First-principles data

| crystal | symmetry | system | method | remark | ²⁷Al Fermi contact coupling A_iso [MHz] | b(²⁷Al) = (A∥ − A_iso)/2 [MHz] |
|---|---|---|---|---|---|---|
| 2H-AlN | - | Ti-on-Al substitution, charge -1, spin 1, about C3v symmetry, nucleus: Al with 4 N at 1.85 to 1.92 Å, 2.93 Å from the atom with the most spin, mean of 3 alike | DD-PBE0 on HSE06 geometries | the isotropic part lacks core polarization | 7.15 | 0.37 |
| HfZrO4 | Pc, no. 7 | Ta-on-Hf substitution neighboring an Al-on-Hf substitution, polar orthorhombic phase, Hf and Zr in alternate (001) planes, charge -1, spin 1/2, about C1 symmetry, nucleus: Al with 6 O at 1.89 to 2.12 Å, part of the defect, 3.75 Å from the atom with the most spin | r2SCAN on HSE06 geometries | the isotropic part lacks core polarization | 0.43 | 0.35 |
| corundum (Al2O3) | - | Mg-on-Al substitution neighboring a C-on-O substitution, charge 0, spin 1/2, about C1 symmetry, nucleus: Al with 6 O at 1.83 to 1.98 Å, 2.88 Å from the atom with the most spin | PBEsol on HSE06 geometries | the isotropic part lacks core polarization | 22.9 | 1.81 |
| β-Ga2O3 | - | Fe-on-Ga substitution neighboring an Al-on-Ga substitution, charge +1, spin 2, on the Ga site with 6 O at a mean 2.00 Å and the Ga site with 6 O at a mean 2.00 Å, about C1 symmetry, nucleus: Al with 6 O at 1.87 to 1.99 Å, part of the defect, 3.07 Å from the atom with the most spin | DD-PBE0 on HSE06 geometries | the ground state is unsure; the isotropic part lacks core polarization | 1.64 | 0.77 |
| hafnon (HfSiO4) | - | Al-on-Si substitution neighboring an Al-on-Si substitution, charge -1, spin 1/2, about Cs symmetry, nucleus: Al with 4 O at 1.72 to 1.73 Å, part of the defect, 3.29 Å from the atom with the most spin | DD-PBE0 on HSE06 geometries | this charge is never the stable one; the isotropic part lacks core polarization | -2.90 | 0.42 |
| tetragonal rutile SnO2 | - | Zn-on-Sn substitution neighboring an Al-on-Sn substitution, charge -2, spin 1/2, about Cs symmetry, nucleus: Al with 6 O at 1.88 to 2.01 Å, part of the defect, 2.01 Å from the atom with the most spin | r2SCAN on HSE06 geometries | the isotropic part lacks core polarization | -17.5 | 0.86 |